Calculated properties

RPBE//r²SCAN+rVV10 run on α-AlF3(01-12) at its sixfold site, reaction Al* + 3 F* + NH3(g) → Al vacancy + AlF3(NH3)(g) at a top Al atom (originally bonded to 6 F), 1.92 nm² cell (remark: not checked against measurements) finished: overall reaction energy, normalized per atom removed = 1.83 eV